First-principles data

* tetragonal niobium trialuminide (I4/mmm), D022 structure, in tension along [110], other stresses relaxed: r2SCAN (remark: this method missed its lab check) ideal strength in tension (first peak of the true stress vs. strain curve) 27.1 GPa, normalised ideal strength σid/E 0.084
* silicon (Fd-3m), ordered substitutional alloy with Zn occupying 1/16 of the Si sites, neutral Si15Zn cell of symmetry F-43m, in tension along [111], other stresses relaxed: r2SCAN (remark: not checked against measurements; earlier instabilities weren't tested) ideal strength in tension (first peak of the true stress vs. strain curve) 19.7 GPa, engineering strain at the peak of the tensile stress–strain curve 20 %, Δσ_ideal/σ_ideal(pure host) -7.7 %
* tetragonal Al3Ru2 (I4/mmm), Os2Al3-type structure, in tension along [100], other stresses relaxed: r2SCAN (remark: this method missed its lab check) ideal strength in tension (first peak of the true stress vs. strain curve) 24.1 GPa, normalised ideal strength σid/E 0.086
* hexagonal tantalum nitride (P-6m2), WC-type structure, under a constant hydrostatic pressure of 8 GPa, in tension along [0001], other stresses relaxed, stress and strain counted from the hydrostatic state: r2SCAN (remark: not checked against measurements; in r2SCAN an instability sets in before the peak) ideal strength in tension (first peak of the true stress vs. strain curve) 131.7 GPa, engineering strain at the peak of the tensile stress–strain curve 32.5 %
* cubic indium arsenide (F-43m), in tension along [100], other stresses relaxed: PBEsol (remark: the same calculation in r2SCAN missed its lab check) ideal strength in tension (first peak of the true stress vs. strain curve) 13.3 GPa
* cubic aluminum (Fm-3m), in tension along [221], other stresses relaxed: r2SCAN (remark: this method missed its lab check) ideal strength in tension (first peak of the true stress vs. strain curve) 7.34 GPa, normalised ideal strength σid/E 0.061
* hexagonal aluminum nitride (P6_3mc), wurtzite structure, in tension along [10-10], other stresses relaxed: PBEsol (remark: the same calculation in r2SCAN missed its lab check; the crystal gives way abruptly) ideal strength in tension (first peak of the true stress vs. strain curve) 36.5 GPa
* GaN (P63mc), wurtzite structure, under a constant hydrostatic pressure of 4 GPa, in tension along [2-1-10], other stresses relaxed, stress and strain counted from the hydrostatic state: PBEsol (remark: not checked against measurements) ideal strength in tension (first peak of the true stress vs. strain curve) 36.6 GPa, engineering strain at the peak of the tensile stress–strain curve 22.5 %
* cubic nickel monoaluminide (Pm-3m), in tension along [111], other stresses relaxed: RPBE (remark: the same calculation in r2SCAN missed its lab check; in r2SCAN an instability sets in before the peak) ideal strength in tension (first peak of the true stress vs. strain curve) 20.1 GPa
* cubic platinum (Fm-3m), in tension along [110], other stresses relaxed: r2SCAN (remark: this method missed its lab check; a lower, probably false magnetic state was set aside; sensitive to the electronic smearing) ideal strength in tension (first peak of the true stress vs. strain curve) 1.71 GPa, normalised ideal strength σid/E 0.012
* cubic molybdenum (Im-3m), under a constant hydrostatic pressure of 8 GPa, in tension along [100], other stresses relaxed, stress and strain counted from the hydrostatic state: r2SCAN (remark: not checked against measurements) ideal strength in tension (first peak of the true stress vs. strain curve) 33.7 GPa, engineering strain at the peak of the tensile stress–strain curve 12.5 %
* tetragonal molybdenum disilicide (I4/mmm), C11b structure, in tension along [001], other stresses relaxed: RPBE (remark: the same calculation in r2SCAN missed its lab check; in r2SCAN an instability sets in before the peak) ideal strength in tension (first peak of the true stress vs. strain curve) 33.4 GPa
* germanium (Fd-3m), ordered substitutional alloy with Sn occupying 1/8 of the Ge sites, neutral Ge7Sn cell of symmetry P-43m, in tension along [111], other stresses relaxed: PBEsol (remark: not checked against measurements; earlier instabilities weren't tested) ideal strength in tension (first peak of the true stress vs. strain curve) 12.0 GPa, engineering strain at the peak of the tensile stress–strain curve 17.5 %, Δσ_ideal/σ_ideal(pure host) -12.0 %
* TiSi2 (Fddd), C54 structure, axes b < a < c, in tension along [001], other stresses relaxed: r2SCAN (remark: this method missed its lab check; in r2SCAN an instability sets in before the peak) ideal strength in tension (first peak of the true stress vs. strain curve) 31.2 GPa, normalised ideal strength σid/E 0.074
* tetragonal tungsten disilicide (I4/mmm), C11b structure, under a constant hydrostatic pressure of 8 GPa, in tension along [100], other stresses relaxed, stress and strain counted from the hydrostatic state: PBEsol (remark: not checked against measurements; in r2SCAN an instability sets in before the peak) ideal strength in tension (first peak of the true stress vs. strain curve) 39.6 GPa, engineering strain at the peak of the tensile stress–strain curve 14.4 %
* cubic silicon carbide (F-43m), in tension along [100], other stresses relaxed: PBEsol (remark: the same calculation in r2SCAN missed its lab check) ideal strength in tension (first peak of the true stress vs. strain curve) 92.2 GPa
* hexagonal zinc oxide (P6_3mc), wurtzite structure, in tension along [10-10], other stresses relaxed: PBEsol (remark: the same calculation in r2SCAN missed its lab check) ideal strength in tension (first peak of the true stress vs. strain curve) 18.4 GPa
* cubic cobalt disilicide (Fm-3m), fluorite-type structure, under a constant hydrostatic pressure of 4 GPa, in tension along [111], other stresses relaxed, stress and strain counted from the hydrostatic state: PBEsol (remark: not checked against measurements; in r2SCAN an instability sets in before the peak) ideal strength in tension (first peak of the true stress vs. strain curve) 37.1 GPa, engineering strain at the peak of the tensile stress–strain curve 30 %
* interstitial B at the Σ3 (111)[1-10] symmetric tilt grain boundary in bcc W, one B atom per 0.17 nm² of boundary, pulled along its normal at 0 K with the lateral lattice held, 30-site bicrystal 4.5 Å across at its narrowest with boundaries 14 Å apart: r2SCAN (remark: not checked against measurements; usually a few % past an instability) maximum normal stress in a first-principles tensile test 44.8 GPa
* cubic scandium trialuminide (Pm-3m), L12 structure, in tension along [100], other stresses relaxed: r2SCAN (remark: this method missed its lab check; in r2SCAN an instability sets in before the peak) ideal strength in tension (first peak of the true stress vs. strain curve) 19.4 GPa, normalised ideal strength σid/E 0.100
* trigonal silica (P3_121), α-quartz structure, in tension along [10-1-1], other stresses relaxed: r2SCAN (remark: this method missed its lab check; the functionals may not fail in the same way; the indices depend on the axes' setting, which may be turned 180° about c from the usual one; the crystal gives way abruptly) ideal strength in tension (first peak of the true stress vs. strain curve) 5.06 GPa
* gallium arsenide (F-43m), ordered substitutional alloy with Mg occupying 1/8 of the Ga sites, neutral Ga7MgAs8 cell of symmetry F-43m, in tension along [111], other stresses relaxed: PBEsol (remark: not checked against measurements; earlier instabilities weren't tested) ideal strength in tension (first peak of the true stress vs. strain curve) 10.8 GPa, engineering strain at the peak of the tensile stress–strain curve 15.6 %, Δσ_ideal/σ_ideal(pure host) -15.7 %
* rhombohedral alumina (R-3c), corundum-type structure, in tension along [10-11], other stresses relaxed: HSE06 on r2SCAN geometries (remark: the same calculation in r2SCAN missed its lab check) theoretical tensile strength (estimated at the strain of the r2SCAN stress peak) 30.7 GPa
* indium phosphide (F-43m), ordered substitutional alloy with Sc occupying 1/8 of the In sites, neutral In7ScP8 cell of symmetry F-43m, in tension along [111], other stresses relaxed: RPBE (remark: not checked against measurements; earlier instabilities weren't tested) ideal strength in tension (first peak of the true stress vs. strain curve) 9.12 GPa, engineering strain at the peak of the tensile stress–strain curve 15 %, Δσ_ideal/σ_ideal(pure host) -1.9 %